Zn4Se2TeS (space group No. 25)
functional: Stillinger-Weber (force field)
energy relative to the I-42m order: 2.579 meV/atom